Simulation summary

Compound	Case	Functional	Remark	Mean electron mass [m_e]
double perovskite La2NaO6Ta	applied [010]–[001] shear of +1.5%	PBEsol	doubtful	2.42